hybrid DFT (HSE06) run on Ga vacancy containing extra H near the interface of amorphous Al2O3 on amorphous InGa3Zn2O8, 2.2 Å into the amorphous InGa3Zn2O8 from interface 1 (remark: one site in one model; this method missed its lab check) finished: 17O isotropic hyperfine interaction at the main spin-bearing atom, charge state +2 = -41.7 MHz